r2SCAN gives a Ga atom (bonded to 4 O; 3.04 Å from the defect) at interstitial H (charge -1; as H on metal; nearest metals In at 1.8 Å, Ga at 3.0 Å, Ga at 3.0 Å, In at 3.0 Å and Zn at 3.1 Å) in low-density amorphous InGaZnO4 (4.75 g/cm³) (remark: not checked against measurements; a learned potential made the glass; usually not the lowest form at this charge; without the cell's charged background, about 0.2 eV higher per unit of positive charge; with the core hole its sign may differ) an initial-state Ga 1s core-level binding energy shift relative to the Ga average in the defect-free film of 0.40 eV and a Ga 1s binding energy shift without final-state effects, relative to the same atom in the absence of the defect of -0.15 eV.